Simulation summary

Formula; Space group; Method; Remark; ΔE_mix vs. P2/m PdTe₅ and P2/m PdSe₅ [meV atom⁻¹]
PdTeSe₄; P2/m, #10; SCAN; doubtful: it includes the strain energy of another functional's geometry; -27.24